DFT results

Within PBEsol, WPt2Cu (P4/mmm, No. 123) is found to have a DOS near EF (about ±0.2 eV) of 0.458 states/eV per atom, a mean Fermi velocity ⟨vF⟩ of 5.508 10⁵ m/s, an isotropic shear modulus μ (Hill approximation) of 119.8 GPa, a VRH-averaged elastic modulus E of 311.1 GPa, an elastic stiffness constant C11 of 461.1 GPa and an elastic stiffness constant C12 of 124.8 GPa.